Simulation summary

formula  space group  functional  remark  result
Cd2ZnC3N6  No. 12  DFT (r2SCAN)  -  volume 12.3 Å³/atom
magnesium boron nitride  No. 123  mBJ  doubtful  hole mass (harmonic mean over directions) 1.010 m_e